| Crystal | Space group | Method | r2SCAN band gap before spin-orbit correction [eV] | measured |
|---|---|---|---|---|
| RbSr₄(BO₃)₃ | #40 | r2SCAN | 5.09 | - |
| Ba₂AgN | #160 | r2SCAN | 0.72 | - |
| POCl₂F | #14 | r2SCAN | 5.82 | - |
| RbCaSbCl6 | P312 | r2SCAN | 3.81 | - |
| Pt₃P₂S₈ | #164 | r2SCAN | 2.04 | - |
| dilithium acetylide | #71 | r2SCAN | 3.76 | - |
| ScHO | F-43m | r2SCAN | 3.36 | - |
| LiSrBrCl₂ | #11 | r2SCAN | 5.79 | - |
| ZnGe₂F₆ | #15 | r2SCAN | 4.66 | - |
| Ba₇Cu₃H₁₇ | #159 | r2SCAN | 1.85 | - |
| NaBi₃O₄I₂ | #38 | r2SCAN | 2.25 | - |
| ilmenite-type TlSbO₃ | - | r2SCAN | 2.79 | - |
| C₃₂H₄₀N₂O₄ | #1 | r2SCAN | 3.15 | - |
| AgCd2GaS4 | Pmn21 | r2SCAN | 1.59 | optical gap 2.15 eV (orthorhombic, 300 K) |
| AsF5 | I4/m | r2SCAN | 5.10 | - |
| BaP₂ | #14 | r2SCAN | 0.75 | - |
| C₁₇H₁₀F₅FeNO | #4 | r2SCAN | 1.92 | - |
| SrGe₃S₄ | #6 | r2SCAN | 0.93 | - |
| NH4CN7 | P21 | r2SCAN | 3.76 | - |
| KBe₂ScCl₈ | #148 | r2SCAN | 3.23 | - |
| CsNa₂TlI₄ | #10 | r2SCAN | 3.44 | - |
| alpha-SnS | Pnma | r2SCAN | 1.00 | band gap 1.1 eV (herzenbergite, indirect) |
| K₃WO₃F₃ | #146 | r2SCAN | 5.05 | K3WO3F3 (phase not stated): band gap 4.3 eV (single crystal, inter-band transition energy) |
| Sr₂RhH₅ | #107 | r2SCAN | 0.76 | - |